1. tin sulfide (SnS2) (No. 122): r²SCAN+rVV10 hole effective mass in the ab plane 1.4 mₑ, hole eff. mass (c direction) 1.1 mₑ
2. TlAcTeO6 (No. 163): r²SCAN hole effective mass in the ab plane 7.5 mₑ, hole eff. mass (c direction) 4.3 mₑ
3. calcium vanadium oxide (Ca3V10O25) (No. 1): r²SCAN+U hole eff. mass (a direction) 47 mₑ
4. calcium beryllium boride (CaBeB14) (No. 74): r²SCAN hole eff. mass (a direction) 0.40 mₑ, effective mass of holes in the b direction 0.53 mₑ, hole eff. mass (c direction) 1.0 mₑ